DFT results

rev-vdW-DF2 run on HfMoN (space group P4/nmm), Zr at the Hf position (Zr_{Hf}), 25% Zr doping finished: density of states within about 0.4 eV of the Fermi energy = 0.414 states/eV per atom
HSE06 run on BaGe3Se4 (space group Pm), Te at the Se position (Te_{Se}) (site 4 of 4), substituted fraction x = 1/16 (remark: doubtful: the cells may differ in a second way, such as a distortion that only some of them made, so their differences needn't come from the stated change) finished: computed largest E_g near the Fermi energy = 1.036 eV, computed ε(lowest unoccupied) − ε(highest occupied) = 1.036 eV
r²SCAN+D3(BJ) run on HRhS2 (space group Pmn21), two-dimensional structure, 2 ML finished: directionally averaged hole effective mass (harmonic mean) = 1.205 mₑ
r2SCAN run on Ca2N2S (space group C2/c) finished: cell volume per atom = 17 Å³ per atom
LDA run on CsK2At3 (space group P-3m1) (remark: doubtful: it includes the strain energy of another functional's geometry) finished: E_form = -1.5 eV atom⁻¹
PET-OMAD-S (machine-learned potential) run on Zr4Pt2Pd2Al3Ga (space group Imm2) finished: E_form = -0.9 eV atom⁻¹
r²SCAN+D3(BJ) run on TiSnS3Se (space group Cm), two-dimensional structure, 1 layer thick finished: mean NN distance = 2.493 Å, separation of the outermost nuclei along the surface normal = 3.023 Å, cell length a = 3.574 Å, lattice constant b = 6.315 Å
HSE06 run on trirutile Cr2WO6(1 0 0), 4.6 Å thick film (remark: not the ground state) finished: magnetic moment = 0.7 μ_B/atom
LDA run on 2H-niobium ditelluride, two-dimensional structure, 2 ML finished: E_vac − E_F = 5.4 eV
PBEsol run on Y2PtTe, (11-20) film, about 12 Å thick (on the ordered crystal's own axes) finished: cell length a = 7.156 Å, lattice constant b = 7.527 Å, mean NN distance = 2.820 Å, separation of the outermost nuclei along the surface normal = 10.73 Å
Stillinger-Weber (force field) run on Hg3Zn3Se3STe2 (space group Cm) finished: cell volume per atom = 27 Å³ per atom
r2SCAN run on Ru2Co(11-20) (space group P-6m2), 4.0 Å thick film finished: magnetic moment = 1.1 μ_B/atom